* TaTi2AlB [P4/mmm]: DFT-HSE06 computed band gap 0.00 eV
* Ag$_2$PdTi [Pmmn]: DFT (LDA) density of states within about 0.2 eV of the Fermi level 0.676 states/eV per atom
* NaMgCuF6 [P312]: DFT-PBEsol volume 12.6 Å³ per atom
* ScSi$_2$Y [Amm2]: DFT-r2SCAN energy of formation -0.87 eV per atom
* Ca3Zr2TiN6 [C2/m]: DFT-r2SCAN energy of formation -1.70 eV per atom
* In4As2PSb [I-4], +1% biaxial strain in the (001) plane: GFN1-xTB (tight binding) energy relative to the unstrained cell 0.765 meV/atom, mean in-plane stress, positive in tension 0.421 GPa
* F$_6$ScY [Fm-3m]: SevenNet-0 (machine-learned potential) shear modulus (Hill average) 33.95 GPa, Young's modulus (Hill average) 89.79 GPa, elastic constant C11 211.2 GPa, elastic constant C12 20.87 GPa, elastic constant C44 14.09 GPa, Poisson's ratio (Hill average) 0.323
* SrPdCuGe2 [I-4m2], at 16 GPa: SG4 volume 16.4 Å³ per atom
* Ti3S2Te4 [P3m1]: BEEF-vdW volume 26.4 Å³ per atom
* BeS$_2$Zn [P-4m2]: mBEEF mean electron mass 0.45 electron masses
* Al$_5$AsInSb$_5$ [P3m1]: DFT-PBEsol volume 29.0 Å³ per atom
* AuNi$_2$Zn$_3$ [P4/mmm]: DFT-r2SCAN density of states within about 0.2 eV of the Fermi level 0.378 states/eV per atom
* F$_6$K$_2$MgZn [Fm-3m]: DFT-PBEsol birefringence (extraordinary less ordinary index) 0.000
* InS$_3$Si [C2/m]: rVV10 bulk modulus 30 GPa
* Ag$_2$Au$_3$Ba [P6/mmm]: DFT-HSE06 energy of formation -0.34 eV per atom
* In3GaAs3Bi [R3m]: PET-OMat-S (machine-learned potential) bulk modulus 44 GPa